First-principles data

Within SevenNet-l3i5 (machine-learned potential), ZnSnO<sub>3</sub> in R32, #155 is found to have a bulk modulus K of 151 GPa. Within r²SCAN, VMoPd<sub>8</sub> in P4/m, #83 is found to have a bulk modulus K of 210 GPa. Within GGA-PBEsol, TiFeCoGa in F-43m, #216 is found to have a bulk modulus K of 216 GPa. Within r²SCAN, RbAlSbH in P6<sub>3</sub>mc, #186 is found to have a bulk modulus K of 29 GPa. Within r²SCAN, Sr2AgAl in P21/m is found to have a bulk modulus K of 29 GPa. Within SevenNet-0+D3(BJ) (machine-learned potential), Cs<sub>2</sub>MgCdAg<sub>2</sub>S<sub>4</sub> in C222, #21 is found to have a bulk modulus K of 23 GPa. Within SevenNet-0 (machine-learned potential), Ba4NiAsO8 in Cmmm is found to have a bulk modulus K of 79 GPa. MgHf3N4 in Pm-3m was studied in HISS+SOC, where its bulk modulus K equals 275 GPa. Pt6GeSi2 in Fmmm was studied in PET-OMAD-S (machine-learned potential), where its bulk modulus K equals 208 GPa. Within PET-MAD-S 1.6 (machine-learned potential), Hf<sub>3</sub>Al in Pm-3n, #223 is found to have a bulk modulus K of 101 GPa. Mg6SnAl in P4/mmm was studied in SevenNet-l3i5 (machine-learned potential), where its bulk modulus K equals 42 GPa. RuCu<sub>3</sub>Al<sub>6</sub> in P3m1, #156 was studied in GGA-PBEsol, where its bulk modulus K equals 124 GPa.